Computed values

iridium dioxide (P42/mnm), H_i diffusion / PBEsol on rescaled r2SCAN geometries (remark: not checked against measurements) / migration energy for three-dimensional diffusion excluding zero-point energy: 1.74 eV / activation energy for three-dimensional migration including r2SCAN zero-point energy: 1.67 eV
Mo((CH3)3CN)(NH3) adsorbed on Mo/N-terminated β-Mo2N(001) / RPBE//rev-vdW-DF2 (remark: the same calculation in rev-vdW-DF2 missed its lab check) / reaction energy to form it from solid molybdenum and gaseous CH4, NH3 and H2: 4.26 eV
NH3-aided reaction of Si(OH)3-NH2 (SiN cluster model) with liquid water to break the Si-N bond, 3 further explicit waters, etchant at 1 mol/L, associative path / DLPNO-CCSD(T)/CBS//B3LYP-D4 plus ωB97M-V/SMD solvation (remark: this method missed its lab check; the change with temperature is unreliable; ωB97M-V's Si-N barriers are far below those from measured etch rates) / log10 of the pseudo-first-order Eyring rate constant per bond in s⁻¹ at 80 °C and 1 mol/L etchant: 4.0
amorphous Al2O3 surface bearing 7.2 OH groups per nm², reaction [C4H4N]* + MoO2Cl2 → Cl* + [C4H4N]MoO2Cl at a full inhibitor layer of pyrrole (bound by pyrrole + OH* → C4H4N* + H2O; 2.7 per nm²), less one molecule per cell,, 1.11 nm² cell / r2SCAN+rVV10 (remark: not checked against measurements; one patch of a glass that a learned potential made; the slab has a lower form) / reaction energy with the products still adsorbed, referenced to the separated reactants: -0.03 eV / reaction energy to the fully separated products, referenced to the separated reactants: 0.38 eV
gas-phase dissociation RuCp(CO) → RuCp + CO / ωB97M-V//ωB97X-D3(BJ) (remark: not checked against measurements) / bond strength (BDE, 0 K): 2.14 eV
a-In–Ga–Zn–O with cation ratio In:Ga:Zn = 2:2:1, In atom (bonded to 6 O at 2.05 to 2.39 Å), defect-free, quenched sample 3 / r²SCAN (remark: such values missed their lab check, which had only other elements; a learned potential made the glass) / ¹¹⁵In NQCC (C_Q): 221 MHz / quadrupolar asymmetry parameter ηQ: 0.84
intermediate of the gas-phase ligand exchange Ir(acac)(CO)2 + BH3 → IrH(CO)2 + BH2OC(CH3)(CHC(CH3)(O)), singlet, with both the old and the new bonds; acac: acetylacetonate / PBE0-D3(BJ)//ωB97X-D3(BJ) (remark: not checked against measurements) / relative enthalpy ΔH at 298 K (isolated reactants taken as zero): -74.2 kJ mol⁻¹
La on Si's site in a stack of amorphous SiO2 between Ru(0001) electrodes with 1.1 more O per nm², 9.6 Å from the electrode's outer plane at interface 1, in the amorphous SiO2, at a site bonded to 4 O, 10.5×10¹³ per cm² / LAK (remark: one site in one model) / charge state adopted at the electrode's Fermi energy: -1 e / Bader electron transfer from the defect to the electrode: -0.54 / Bader charge on La: 2.18 e
hydrogen interstitial near the heterointerface of an amorphous Al2O3 film on amorphous InGa3Zn2O8, 1.4 Å into the amorphous InGa3Zn2O8 from interface 2, bonded to 1 O at charge +1, bonded to 2 Ga at charge -1, Fermi level at the VBM of amorphous InGa3Zn2O8, against H2 molecules / r²SCAN (remark: one site in one model; not checked against measurements) / E_f (q = +1): -1.99 eV / E_f (q = 0): 2.30 eV / E_f (q = -1): 3.39 eV
polar orthorhombic HfO2 (space group 29) with cation-site Ca at 3.12% and compensating O vacancies on 1.56% of the O sublattice, (111) film at +1% biaxial strain, one quasi-random Hf31CaO63 cell, single domain, axis 1 the long one and 3 along the polarization as counted from fluorite / r²SCAN (remark: not checked against measurements) / piezoelectric stress coefficient e33: -1.15 C m⁻² / piezoelectric stress coefficient e31: -2.01 C m⁻² / piezoelectric stress coefficient e32: -1.50 C m⁻² / piezoelectric stress coefficient e15: -0.36 C m⁻² / piezoelectric stress coefficient e24: 0.55 C m⁻²
Si_Al at the (211) twin boundary in θ-CuAl2, substituting for Al 3.5 Å from the boundary plane, one solute atom per 0.74 nm² / r²SCAN (remark: not checked against measurements) / energy of the segregated solute minus that of the solute on a substitutional site in bulk CuAl2: 0.03 eV
gas-phase reaction BiH2(OtBu) → BiH2 + OtBu / PBE0-D3(BJ) (remark: not checked against measurements) / ΔH_diss(298 K) of the bond: 218.4 kJ mol⁻¹ / ΔS(298 K, 1 bar) for the reaction: 164 J/(mol K)
L12 TaRh3 (Pm-3m), (110) top surface, current along [001], single crystal with fully diffuse surfaces / r2SCAN + a Boltzmann size-effect model (remark: not checked against measurements; its bulk resistivity comes from a calculation that missed its lab check) / resistivity at 295 K for a film thickness of 5 nm: 16.4 uOhm cm / resistivity at 295 K for a film thickness of 10 nm: 12.7 uOhm cm / resistivity at 295 K for a film thickness of 20 nm: 10.5 uOhm cm
adsorbed CH2CHI on Ir(111) / rev-vdW-DF2 (remark: this method missed its lab check on binding energies; some starts fell apart, so it may be short-lived) / adsorption free energy in the harmonic approximation at 200 °C and 10 Pa: -0.50 eV / adsorption free energy in the harmonic approximation at 300 °C and 10 Pa: -0.22 eV / adsorption free energy in the harmonic approximation at 400 °C and 10 Pa: 0.05 eV
scandium- and fluorine-doped TiO2 of the α-PbO2 type (1 Sc in place of titanium and 1 F in place of oxygen in 16 formula units), lowest arrangement found, stress-free, space group P1 / HSE06 on r2SCAN+rVV10 geometries (remark: not checked against measurements; the α-PbO2-type cell's phonons weren't tested) / calculated energy gap: 4.3 eV
clean Ru(0001) surface, reaction TiCl4 → TiCl3* + Cl* at a full inhibitor layer of acetic acid (bound by AcOH → C2H3O2* + ½ H2; 7.6 per nm²), less one molecule per cell,, 1.57 nm² cell, gas at 10 Pa / transition-state theory on rev-vdW-DF2//r2SCAN+rVV10 (remark: not checked against measurements; from a constrained structure, not a true saddle; includes a rearrangement of the surface; the product can fall back, so it assumes a further step that takes 1 s; the top may be a constrained point on the way into the layer; with estimated vibrations) / log10 of the net turnover frequency in s⁻¹ at 150 °C, neglecting competing reactions: -7.3 / log10 of the net turnover frequency in s⁻¹ at 250 °C, neglecting competing reactions: -8.3 / log10 of the net turnover frequency in s⁻¹ at 350 °C, neglecting competing reactions: -9.0